First-principles data

When a polar o-phase (Pca21) Hf0.5Zr0.5O2 (101) film with 6 layers of metal ions and vacuum on both sides (c as the polar axis, Hf layers alternating with Zr layers, 37 Å² surface cell with 1 H⁺ bound to the negative side and 1 OH⁻ to the positive side) is calculated with PBEsol on r2SCAN+rVV10 geometries (remark: not checked against measurements), the E_surf (mean of both faces, relative to the crystal and free H2O at 0 K) is 1.2 J/m2, the E_rel w.r.t. monoclinic P21/c bulk and H2O(g) at 0 K is 512.5 meV per cation, the parent-crystal ΔE vs. bulk monoclinic (P21/c) is 55.2 meV per cation and the energy of reaction of the pristine film with H2O, per charge pair formed on its faces (negative if exothermic) is -2.767 eV.

We ran PBE0-D3(BJ) on gaseous SiCl3N(CH3)2 and found that its d_min(C-H) is 1.090 angstrom, its largest C-H bond distance is 1.10 angstrom, its d_C-N is 1.45 angstrom, its d_Si-N is 1.69 angstrom, its d_min(Si-Cl) is 2.040 angstrom and its largest Si-Cl bond distance is 2.05 angstrom.

When the reaction dmap* → CH3N(CH2)CH2CH(CH3)O* + H* on Ni-terminated δ-Ni2Si(100) (axes b < a < c) (dmap: 1-dimethylamino-2-propoxide) is calculated with r2SCAN+rVV10//rev-vdW-DF2 (remark: not checked against measurements), the reaction energy at infinite separation of the adsorbed species is 0.38 eV.

When the reaction Si-O + NH3 → Si-NH2 + H-O of one molecule with one Si-O bond in CH2-bridged OSG (SiCOH) with CH2 at 25% of the bridging sites (modeled as Si32C16O48H32) (one representative site, d(Si–O) = 1.64 Å, ∠Si–O–Si = 131°, attacked Si bound to 2 O + 2 C, leaving O to 2 Si) is calculated with r2SCAN+rVV10 (remark: the glass is a bond-switching model), the ZPVE contribution to the reactant-complex energy (w.r.t. the infinitely separated molecule and glass) is 0.07 eV.

When a Fe atom occupying an Al lattice site in zinc-blende AlAs (defect density 1e20 cm-3, -1 charge state, 4 unpaired spins, 300 K, BTE-RTA, electron-phonon scattering not included) is calculated with HSE06 (partly with r2SCAN force constants) + T-matrix and Boltzmann transport (remark: the same calculation in r2SCAN missed its lab check on dopants that give free carriers; the defect's scattering is probably a little low; leaves out scattering by the defect's spin or reorientation), the frequency below which phonons contribute 50% of κL is 1.8 THz and the phonon mean free path at 50% cumulative thermal conductivity is 280 nm.

When an In atom (neighbours O at 2.03, 2.06, 2.15, 2.17 and 2.21 Å; nearest metal Ga at 3.17 Å) in indium gallium oxide (amorphous, 1 In per 1 Ga) (pristine, quenched model 1) is calculated with HSE06 ΔSCF on r2SCAN geometries (remark: not checked against measurements; a learned potential made the glass), the In 3d core-level shift (CLS) from the mean In binding energy in the pristine film is -0.09 eV.

We ran r2SCAN-D4//ωB97X-D3(BJ) on the gas-phase dissociative electron attachment e⁻ + RhCp(CO)(NCMe) → RhCp(CO)⁻ + MeCN (NCMe: acetonitrile) (remark: not checked against measurements) and found that its minimum energy thermochemically required for the reaction at 0 K is -0.13 eV.

We ran DFT-HSE06 on the Al–B complex (Al_Si–B_Si) in c-Si (charge -1, spin 1/2, about C3v symmetry, nucleus: Si with 4 Si at 2.36 to 2.37 Å, 6.44 Å from the atom with the most spin, mean of 3 alike) (remark: probably depends on the cell's size; the isotropic part lacks core polarization) and found that its ²⁹Si a_iso is -2.46 MHz and its ²⁹Si dipolar hyperfine coupling T (A∥ = a_iso + 2T) is -1.81 MHz.

When the wet-etch step in which aqueous HF2⁻ breaks the Si-H bond of the silicon model cluster SiH2(SiH3)-H (plus 3 explicit H2O, etchant conc. 1 M, proceeding associatively) is calculated with ωB97M-V/SMD//B3LYP-D4 (remark: this method missed its lab check), the Gibbs free energy barrier at 25 °C (largest rise from the reactants or any preceding minimum) is 72.4 kJ/mol, the log10 k (Eyring, per bond, k in s⁻¹, 25 °C, 1 M etchant) is 0.1 and the base-10 logarithm of the second-order rate constant per bond in L/(mol·s) from the Eyring equation at 25 °C and infinite dilution is 0.1.

When gaseous Ir(C5Me5)(CO)2 (name: dicarbonyl(pentamethylcyclopentadienyl)iridium) is calculated with binary-encounter-Bethe (BEB) theory on Hartree-Fock orbitals with an ωB97M-V threshold (remark: not checked against measurements; Hartree-Fock's electronic state may differ from DFT's), the maximum total electron-impact ionization cross section is 33.3 Å² and the E(σ_max) for electron-impact ionization is 80 eV.

We ran DFT-r2SCAN on an O atom (bonded to 1 In and 3 Zn; 2.96 Å from the defect) at an O vacancy holding one H (charge -1; as H on metal; the missing O was bonded to 1 In and 3 Zn; nearest metals Zn at 1.5 Å, Zn at 2.0 Å, Zn at 2.1 Å, In at 2.1 Å and In at 3.5 Å) in indium zinc oxide (amorphous, 1 In per 3 Zn) (remark: not checked against measurements; a learned potential made the glass; it may ionize in a larger cell; metals trap two of the electrons, and in HSE06 such forms are almost never as stable as charge +1; without the cell's charged background, about 0.2 eV higher per unit of positive charge; with the core hole its sign may differ) and found that its initial-state O 1s binding energy relative to the average for oxygen in the defect-free film is -0.28 eV and its initial-state O 1s core-level binding energy shift relative to the same atom in the defect-free structure is -0.18 eV.

When the gas-phase reaction GaH2(vinyl) → GaH + C2H4 is calculated with PBE0-D3(BJ), the imaginary frequency of the transition state (absolute value) is 1256 cm-1, the breaking Ga-H bond length in the transition state is 1.560 angstrom, the breaking Ga-C bond length in the transition state is 2.183 angstrom and the C-H distance of the forming bond at the TS is 1.689 angstrom.

We ran B3LYP-D4/C-PCM with 12 explicit outer waters on [Ru(C2H8N2)2(H2O)2]³⁺ dissolved in water (octahedral, doublet, ligand bound by 4 amine N; ligand, in any protonation state: ethylenediamine) and found that its mean coordination bond length ⟨Ru–N(amine)⟩ is 2.104 angstrom, its average Ru–OH₂ bond length is 2.093 angstrom, its number of H-bonds donated to outer-shell waters is 9 and its no. of H-bonds accepted from outer H₂O is 2.

When the reaction AlH(CH3)I* → AlH(CH3)* + I* on Al-terminated Al3Ti(110) is calculated with RPBE//rev-vdW-DF2 (remark: this method puts whole depositions too far uphill), the reaction energy at infinite separation of the adsorbed species is 0.00 eV.

When a shorted capacitor of polar (Pca21) Hf0.5Zr0.5O2 (001) between Nb(110) electrodes (8 cation planes thick, ordered alloy, bcc Nb strained to fit the film, abrupt single-domain model, polarization counted from cubic fluorite) is calculated with LDA on r2SCAN+rVV10 geometries (remark: the same calculation in HSE06 missed its lab check), the conduction-band offset from the electrode Fermi level (P away from the interface) is 0.88 eV, the conduction-band offset from the electrode Fermi level (P toward the interface) is 0.70 eV, the hole injection barrier at the electrode from which the polarization points away is 3.13 eV and the EF − EV at the interface that the polarisation points towards is 3.31 eV.

We ran PBE0-D3(BJ)//ωB97X-D3(BJ) on the gas-phase dissociation Sn(OMe)3 → Sn(OMe)2 + OCH3 (remark: not checked against measurements) and found that its BDE(0 K) is 1.13 eV.

When the N–N complex (N_O–N_O) in B4 ZnO (charge +1, spin 1/2, about C1 symmetry, nucleus: Zn with 3 O at 1.91 to 1.93 Å and 1 N at 2.10 Å, 2.1 Å from the atom with the most spin) is calculated with PBEsol on HSE06 geometries (remark: this charge is never the stable one; the isotropic part lacks core polarization), the ⁶⁷Zn Fermi contact parameter a is 16.5 MHz and the ⁶⁷Zn anisotropic hyperfine constant b (A∥ = a + 2b) is 3.14 MHz.

We ran HSE06-D3(BJ)//r2SCAN+rVV10 on the etch step (*O)3SiCl + HCl(g) → (*O)2SiCl2 + *OH (HCl breaking the Si-O back bond) on amorphous SiO2 with 4.1 OH per nm² (at the Si that starts bonded to O at 1.61, O at 1.62, O at 1.64 and Cl at 2.04 Å, whose 1.64 Å bond breaks, 1.45 nm² cell) (remark: r2SCAN+rVV10 missed its lab check on barriers; one patch of a glass that a learned potential made; one site of one small amorphous model; the reference surface relaxed to a lower form; the surface is metastable, as it has a lower form) and found that its ΔE‡ relative to the adsorbed reactants is 1.34 eV, its transition state energy ETS referenced to the free reactants is 0.88 eV and its ΔE‡_rev is 1.54 eV.

We ran PBE0-D3(BJ) on the gas-phase reaction Mo(MeCp)(CO)2(NO) → Mo(MeCp)(CO)(NO) + CO (remark: this method missed its lab check) and found that its bond dissociation energy at 298 K (as an enthalpy) is 227.9 kJ/mol and its reaction entropy at 298 K and 1 bar is 153 J/(mol K).

We ran DFT-r2SCAN on an O atom (bonded to 1 In and 3 Zn; 3.31 Å from the defect) at an O vacancy holding two H (charge +2; as one H on metal and a hydroxyl; the missing O was bonded to 3 In; nearest metals In at 2.1 Å, In at 2.2 Å, In at 2.9 Å, Zn at 3.5 Å and In at 3.6 Å) in amorphous In-Zn oxide (In:Zn = 1:5) (remark: not checked against measurements; a learned potential made the glass; without the cell's charged background, about 0.2 eV higher per unit of positive charge; with the core hole its sign may differ) and found that its initial-state O 1s binding energy relative to the average for oxygen in the defect-free film is 0.22 eV and its initial-state O 1s core-level binding energy shift relative to the same atom in the defect-free structure is -0.09 eV.

When the Cl–H complex (Cl_C–H_i) in 4H-SiC [P6_3mc] (4H polytype, charge +1, C1 symmetry, local vibrational mode: the 2nd highest of 3, a bend or wag of H across its bond to Si) is calculated with DFT-r2SCAN, the mode kinetic energy fraction on the defect H is 0.94 and the tilt of the defect H atom's oscillation direction away from the c-axis is 88 deg.

When the reaction H2 → H* + H* on bare Cu(110) (1.08 nm² cell) is calculated with rev-vdW-DF2//r2SCAN+rVV10 (remark: r2SCAN+rVV10 missed its lab check on barriers), the transition-state energy relative to the adsorbed state is 0.52 eV and the ΔETS (vs. separated reactants) is 0.49 eV.

We ran ωB97M-V//ωB97X-D3(BJ) on gaseous Mo(CO)5(PMe3)⁻ (anion of: pentacarbonyl(trimethylphosphine)molybdenum) (remark: more diffuse functions might bind the anion more; the ion is at best metastable) and found that its multiplicity of the electronic ground state is 2.

When the reaction SiH3N(CH3)2* → N(CH3)2* + SiH3* on Si-terminated tetragonal MoSi2(112) precovered with 12.1 O per nm² (1.24 nm² cell) is calculated with r2SCAN+rVV10//rev-vdW-DF2 (remark: the same calculation in rev-vdW-DF2 missed its lab check on clean surfaces' barriers; the surface itself rearranges; the layer has a lower arrangement that the search missed; may include a further rebuilding of the surface), the ETS − EIS, with the adsorbed reactant as initial state is 1.45 eV.